DFT results

With HSE06 hybrid DFT, we obtain for dipotassium trisulfide(100) surface (Cmc21) (thickness t = 10.8 Å) an electron affinity of 2.72 eV.